Calculated properties

Q: What does rVV10 give for a sheet of HfPtS3Se (Pm) (1 layer) (remark: doubtful)?
A: The electron affinity is 5.4 eV.

Task: estimate the vdW-DF3-opt2 result for a (110) slab of BaYAgSe3 (Cmcm, No. 63) (8.1 Å thick).
Answer: electron affinity 3.2 eV

Q: What does hybrid DFT (HSE06) give for a (010) slab of Th2Al2C3 (Pnnm, No. 58) (5.8 Å thick)?
A: The electron affinity is 2.9 eV.

Q: What does HSEsol give for a (100) slab of Sr2In2O5 (C2/m, No. 12) (14.4 Å thick)?
A: The electron affinity is 2.1 eV.

Q: What does r²SCAN+SOC give for a (010) slab of Ba5SnS6 (C2/m, No. 12) (19.9 Å thick)?
A: The electron affinity is 1.1 eV.

Task: estimate the hybrid DFT (HSE06) result for the (100) surface of Be4CdTe5 (I-4m2) (4.1 Å film).
Answer: electron affinity 2.7 eV

Task: estimate the HLE16 result for a (110) slab of BeCdSe2 (I-42d, No. 122) (8.0 Å thick).
Answer: electron affinity 4.3 eV

Q: What does DFT (PBEsol) give for a (100) slab of ordered In0.2Ga0.8Sb (Imm2, No. 44) (8.8 Å thick)?
A: The electron affinity is 4.0 eV.

Q: What does DFT (r2SCAN) give for a (11-20)-oriented film of BaAlSnH (roughly 11 angstroms thick, using the ordered phase's crystallographic axes, outermost hydrogen atoms replaced by fluorine)?
A: The electron affinity is 3.3 eV.

Task: estimate the DFT (PBEsol) result for a (010) slab of Na2ZrSe3 (C2/m, No. 12) (12.0 Å thick).
Answer: electron affinity 4.7 eV

Task: estimate the hybrid DFT (HSE06) result for the (11-20) surface of RbMgRhCl6 (P312) (6.2 Å film).
Answer: electron affinity 5.4 eV

Q: What does DFT (PBEsol) give for a (11-20) slab of KBiSSe (R3m, No. 160) (10.4 Å thick)?
A: The electron affinity is 3.2 eV.

Task: estimate the r²SCAN+D3(BJ)-ATM result for a two-dimensional structure of HfSnPtSe6 (Cm, No. 8) (layer count 2).
Answer: electron affinity 4.8 eV

Q: What does r²SCAN+rVV10 give for the (001) surface of PbTe2 (Pa-3) (11.4 Å film)?
A: The electron affinity is 3.8 eV.

Q: What does DFT (LDA) give for a (010) slab of YWN3 (Pmc2_1, No. 26) (5.9 Å thick)?
A: The electron affinity is 4.2 eV.

Q: What does DFT (r2SCAN) give for a (010) slab of CsAsH2 (Cm, No. 8) (5.9 Å thick)?
A: The electron affinity is 1.3 eV.